First-principles data

formula, space group, case, theory, result
2H-WSe2, -, N_{i}, r2SCAN+rVV10 with HSE06 band edges, N_unpaired (q = +1) 0.00; N_unpaired (q = 0) 1; N_unpaired (q = -1) 0.00
Ba2Y2O5, C2/m, Mg on Y's site, r2SCAN with HSE06 band edges, N_unpaired (q = +1) 0.00; N_unpaired (q = 0) 1; N_unpaired (q = -1) 0.00
sillenite-type Bi12SiO20, -, Ni_{Bi}, r2SCAN with HSE06 band edges, N_unpaired (q = +1) 0.00; N_unpaired (q = 0) 1; N_unpaired (q = -1) 2; N_unpaired (q = -2) 1; N_unpaired (q = -3) 0.00
YZnPO, R-3m, Y_{Zn}, r2SCAN with HSE06 band edges, N_unpaired (q = +1) 0.00; N_unpaired (q = 0) 1; N_unpaired (q = -1) 0.00; N_unpaired (q = -2) 1
Rb3PdH5, P4/mbm, interstitial H, r2SCAN with HSE06 band edges, N_unpaired (q = +1) 0.00; N_unpaired (q = 0) 1; N_unpaired (q = -1) 0.00
BaAlF5, P21/c, interstitial F, r2SCAN with HSE06 band edges, N_unpaired (q = +1) 0.00; N_unpaired (q = 0) 1; N_unpaired (q = -1) 0.00
Ba2ZnN2, I4/mmm, interstitial N, r2SCAN with HSE06 band edges, N_unpaired (q = +1) 0.00; N_unpaired (q = 0) 1; N_unpaired (q = -1) 0.00
Ag2Al2SeS3, C2, S_{Al}, r2SCAN with HSE06 band edges, N_unpaired (q = +1) 0.00; N_unpaired (q = 0) 1; N_unpaired (q = -1) 0.00; N_unpaired (q = -2) 1; N_unpaired (q = -3) 0.00